Simulation summary

At the LDA level, IrF4 in No. 43 (remark: doubtful: it includes the strain energy of another functional's geometry) shows a formation energy per atom of -1.62 eV per atom.

According to PBEsol, a neutral Ag monovacancy (11-fold site) in Ni4Ag3In3 in No. 164 (30 atoms per supercell, pure elements as reference) has a ΔEf of 1.17 eV.

At the GFN1-xTB (tight binding) level, In3Ga5Al2P6As4 in No. 5 shows a V/N of 23.3 Å^3/atom.

At the r²SCAN level, a Pd atom occupying an Ag lattice site (next to 5 Ag and 7 Pt) in Pt7Ag5 in No. 10 (1 out of 10) shows a substitution energy of -0.19 eV.

According to HSE06, Zr3InC in No. 221 has a Poisson's ratio from the Hill-averaged bulk and shear moduli of 0.244.

According to LDA, a (110)-oriented Ti2TaSn surface in No. 123 (t_film = 9.6 Å) has a DOS near EF (about ±0.2 eV) of 1.137 states/eV per atom.

According to PBEsol, Nb4WMo5 in P4/mmm (remark: without LO-TO splitting) has a highest optical phonon frequency at Γ of 265 cm⁻¹.

At the HSE06 level, the (110) surface of Ba2CdTeO6 in Fm-3m (11.8 Å film) shows an ionization potential of 6.69 eV.

At the r²SCAN level, Pt2Cu3 in No. 123 shows a DOS near EF (about ±0.4 eV) of 0.714 states/eV per atom.

At the PBEsol level, a (001)-oriented MnTiF6 surface in No. 225 (t_film = 11.9 Å) shows an E_vac − E_CBM of 5.15 eV.

At the r2SCAN+D3(BJ) level, TiMoSe3Te in No. 156 shows a DOS near EF (about ±0.4 eV) of 0.353 states/eV per atom.

At the SevenNet-l3i5+D3(BJ) (machine-learned potential) level, K substituting for Rb in alpha-RbN3 in I4/mcm (1 in 8) shows a substitution energy of -0.01 eV.

At the HSE06 level, a (010)-oriented Hg2ZnS3 surface in No. 36 (t_film = 3.5 Å) shows an ionization potential of 6.10 eV.

At the HSE06 level, a neutral Sb monovacancy (site 2 of 6) in InGa7As2Sb6 in No. 1 (simulation box of 32 atoms) shows a calculated gap between the highest occupied and lowest unoccupied levels of 0.000 eV.

According to r²SCAN, a Pt atom occupying a Rh lattice site in U2Rh2In in No. 127 (Pt doping level: 12.5%) has a DOS near EF (about ±0.4 eV) of 1.249 states/eV per atom, a spin polarization near the Fermi level of 50.58 %, a total spin moment ms of the cell of 17.57 μ_B and a largest atomic spin magnetic moment of 2.089 μ_B.

According to PBEsol, Co4Ni in I4/m has a formation energy per atom of 0.01 eV per atom.